Formula, Symmetry, Case, Method, Remark, Result
ZrPdSb, "Pnma, #62", gap: HSE06, "Meep, on r2SCAN", -, mask ΔBF between two pitches 6.4 nm; dense-line contrast of the mask 95.3 %
Zr2B, "R-3m, #166", gap: HSE06, an index that was given by hand, with an index that was given by hand, mask ΔBF between two pitches 12.4 nm; thickness for OD 3 at 193 nm 55 nm; dense-line contrast of the mask 93.3 %; film n at 193 nm 1.12; thin-film extinction coefficient (k) at λ = 193 nm 2.03
FeNiAs4, "P2/m, #10", gap: HSE06, "Meep, on r2SCAN", -, mask ΔBF between two pitches 11.7 nm; dense-line contrast of the mask 92.0 %
half-Heusler HoPtSb, -, gap: own, "Meep, on r2SCAN+rVV10", -, mask ΔBF between two pitches 5.7 nm; dense-line contrast of the mask 95.8 %
CrMnSi2, "P21, #4", gap: HSE06, "Meep, on r2SCAN", -, mask ΔBF between two pitches 5.7 nm; dense-line contrast of the mask 97.4 %
Ti2GaN, "P63/mmc, #194", gap: HSE06, "Meep, on r2SCAN", -, mask ΔBF between two pitches 9.5 nm; dense-line contrast of the mask 92.0 %
Y2ScTe4, "C2/m, #12", gap: HSE06, "Meep, on PBEsol", -, mask ΔBF between two pitches 7.2 nm; dense-line contrast of the mask 94.3 %
NdRh6Sb4, "P-6m2, #187", gap: HSE06, "Meep, on r2SCAN+rVV10", -, mask ΔBF between two pitches 5.7 nm; dense-line contrast of the mask 96.2 %
Hf2RuAl3, "P63/mmc, #194", gap: HSE06, an index that was given by hand, with an index that was given by hand, mask ΔBF between two pitches 15.0 nm; thickness for OD 3 at 193 nm 57 nm; dense-line contrast of the mask 92.6 %; film n at 193 nm 0.87; thin-film extinction coefficient (k) at λ = 193 nm 2.01